{"formula": "short-circuited SrMoO3/KNbO3/SrMoO3 (001) capacitor with a tetragonal P4mm film and SrO-terminated electrodes", "case": "17 cation planes thick, ending in NbO2, cubic perovskite SrMoO3 strained to fit the film, started as one domain, polarity named as it started, at the interface that the polarization points toward", "xc": "r2SCAN+rVV10", "remark": "not checked against measurements; the film split into two opposed domains, so its polarization and field are only means", "number of contacts per unit area between film Nb and electrode O atoms [per nm²]": 6.3, "smallest interatomic separation between film-side Nb and electrode-side O [angstrom]": 2.07, "mean interfacial bond length between film Nb and electrode O [angstrom]": 2.07, "number of contacts per unit area between film O and electrode Sr atoms [per nm²]": 25.4, "smallest interatomic separation between film-side O and electrode-side Sr [angstrom]": 2.71, "mean interfacial bond length between film O and electrode Sr [angstrom]": 2.71}